Computed values

r2SCAN predicts that interstitial oxygen in amorphous indium zinc oxide (In:Zn = 2:1) (at a site where it rests at charge 0 as a peroxide ion, with O bonded to Zn at 1.96 Å, In at 2.20 Å, In at 2.56 Å, and O bonded to Zn at 2.03 Å, In at 2.23 Å) (remark: a learned potential made the glass; not checked against measurements, and a related check on crystals missed; the RPA puts such levels lower in energy; one site in one model) has a trap depth Ec − Et (0/-2) of 0.27 eV.
r2SCAN predicts that O at an interstitial site in a-InGaZnO4 (at a site where it rests at charge 0 as a peroxide ion, with O bonded to In at 2.22 Å, and O bonded to Ga at 1.92 Å, Ga at 2.08 Å, In at 2.39 Å) (remark: a learned potential made the glass; not checked against measurements, and a related check on crystals missed; a single hole may be bound too weakly; one site in one model; includes a lasting rearrangement of the glass) has a trap depth Ec − Et (0/-1) of 1.13 eV, a trap depth Ec − Et (-1/-2) of 0.99 eV, a trap level Et − Ev (0/-1) of 0.41 eV and a trap level Et − Ev (-1/-2) of 0.55 eV.
DD-PBE0 predicts that O_i defect in amorphous In-Ga-Zn oxide, cation ratio In:Ga:Zn = 1:1:4 (at a site where it rests at charge 0 as a peroxide ion, with O bonded to Zn at 1.94 Å, Zn at 1.94 Å, In at 2.54 Å, and O bonded to In at 2.12 Å, Zn at 2.21 Å) (remark: a learned potential made the glass; not checked against measurements, and a related check on crystals missed; a single hole may be bound too weakly; one site in one model; a lower form of another sort isn't counted) has a trap depth Ec − Et (0/-1) of 0.88 eV, a trap depth Ec − Et (-1/-2) of 1.86 eV, a trap level Et − Ev (0/-1) of 2.37 eV and a trap level Et − Ev (-1/-2) of 1.38 eV.
HSE06 predicts that O_i defect in amorphous In-Ga-Zn oxide, cation ratio In:Ga:Zn = 5:1:6 (at a site where it rests at charge 0 as a peroxide ion, with O bonded to Ga at 1.88 Å, In at 2.37 Å, and O bonded to Zn at 2.01 Å, Zn at 2.12 Å, In at 2.36 Å) (remark: a learned potential made the glass; not checked against measurements, and a related check on crystals missed; the RPA puts such levels lower in energy; one site in one model; includes a lasting rearrangement of the glass) has a trap depth Ec − Et (0/-2) of 0.92 eV.